With r2SCAN+rVV10, we obtain for Sc/V co-substituted HfO2 (monoclinic, P21/c) with cation fractions of 9.38% and 9.38%, respectively (stress-free, one quasi-random Hf26Sc3V3O64 cell) a mean Born effective charge of Sc of 3.92 e, a mean Born effective charge of Hf of 5.23 e, a mean Born effective charge of V of 5.61 e and a mean Born effective charge of O of -2.57 e.